First-principles data

PtPd₂Ni₄ (112̄0) (R3m), film thickness 5.3 Å by r2SCAN meta-GGA => mean distance to the nearest neighbour 2.476 Å, distance between the film's outermost nuclei 4.123 Å, shortest distance between two atoms 2.338 Å
zinc metavanadate (ZnV₂O₆) (Amm2), (110) surface, film thickness 7.4 Å by DFT (PBEsol) => mean distance to the nearest neighbour 1.710 Å, distance between the film's outermost nuclei 6.716 Å, shortest distance between two atoms 1.586 Å
Zr3Co2PdAl3 (P-62m), (10-10) surface, 6.0 Å film by r2SCAN meta-GGA => mean distance to the nearest neighbour 2.515 Å, distance between the film's outermost nuclei 4.692 Å, shortest distance between two atoms 2.466 Å
TaMo₂Si₆ (100) (C2/m), film thickness 17.8 Å by r2SCAN meta-GGA => mean distance to the nearest neighbour 2.552 Å, distance between the film's outermost nuclei 17.33 Å, shortest distance between two atoms 2.314 Å
LaPdAuAg (112̄0) (R3m), film thickness 9.2 Å by r2SCAN meta-GGA => mean distance to the nearest neighbour 2.806 Å, distance between the film's outermost nuclei 7.112 Å, shortest distance between two atoms 2.676 Å
TlCdAsBr₆ (112̄0) (P312), film thickness 6.9 Å by r2SCAN meta-GGA => mean distance to the nearest neighbour 2.560 Å, distance between the film's outermost nuclei 6.450 Å, shortest distance between two atoms 2.381 Å
MgAgSn (110) (I4/mmm), film thickness 9.0 Å by r2SCAN meta-GGA => mean distance to the nearest neighbour 2.836 Å, distance between the film's outermost nuclei 7.158 Å, shortest distance between two atoms 2.757 Å
Ru₃CoNi₂ (010) (Cm), film thickness 7.8 Å by DFT (PBEsol) => mean distance to the nearest neighbour 2.444 Å, distance between the film's outermost nuclei 6.299 Å, shortest distance between two atoms 2.401 Å
Nb₂WCN₂ (112̄0) (P6̄m2), film thickness 4.4 Å by r2SCAN meta-GGA => mean distance to the nearest neighbour 2.081 Å, distance between the film's outermost nuclei 2.850 Å, shortest distance between two atoms 1.992 Å
LaRhNiSi₂ (100) (I4̄m2), film thickness 8.1 Å by r2SCAN meta-GGA => mean distance to the nearest neighbour 2.437 Å, distance between the film's outermost nuclei 6.440 Å, shortest distance between two atoms 2.259 Å
HfAuAg, (110)-cut slab, approx. thickness 8 Å, Cd instead of the outermost Ag by DFT (PBEsol) => mean distance to the nearest neighbour 2.839 Å, height between the outermost atoms 5.917 Å, distance from a replaced site to the nearest atom of the rest of the film 2.889 Å
Ir₃Co₄Pt (110) (P4mm), film thickness 3.7 Å by r2SCAN meta-GGA => mean distance to the nearest neighbour 2.457 Å, distance between the film's outermost nuclei 2.021 Å, shortest distance between two atoms 2.343 Å
TaMo₆ (101̄1) (R3̄m), film thickness 7.6 Å by r2SCAN meta-GGA => mean distance to the nearest neighbour 2.581 Å, distance between the film's outermost nuclei 6.504 Å, shortest distance between two atoms 2.462 Å
CuAlSeTe (010) (Cc), film thickness 12.2 Å by HSE06 hybrid DFT => mean distance to the nearest neighbour 2.450 Å, distance between the film's outermost nuclei 11.24 Å, shortest distance between two atoms 2.377 Å
Sc2PAs (P63/mmc), (11-20) surface, 9.4 Å film by r2SCAN meta-GGA => mean distance to the nearest neighbour 2.608 Å, distance between the film's outermost nuclei 7.772 Å, shortest distance between two atoms 2.559 Å
Zr₃SSe₅ (P31m), 2D form, thickness of 2 layers by HSE06+D3 => mean distance to the nearest neighbour 2.626 Å, height between the outermost atoms 9.472 Å, mean spacing of the layers 6.318 Å